{"compound": "2H-CuAlO2", "space_group": "P63/mmc", "system": "In substituting for Cu, 1 in 8", "method": "PET-OMat-S (machine-learned potential)", "energy of substitution [eV]": 1.0}
{"compound": "Ag2CuAlSe4", "space_group": "I-4", "system": "substitutional indium on the copper site (In(Cu)), 1/4 substitution", "method": "SevenNet-0 (machine-learned potential)", "energy of substitution [eV]": -1.6}
{"compound": "BaSi4O9", "space_group": "P-6c2", "system": "Sb substituting for Si (6-fold site), 1 in 8", "method": "GAM", "remark": "doubtful: it includes the strain energy of another functional's geometry", "energy of substitution [eV]": 4.4}
{"compound": "Nb2VAu2", "space_group": "I4/mmm", "system": "Mn substituting for V, 1 in 5", "method": "PBEsol", "energy of substitution [eV]": 0.3}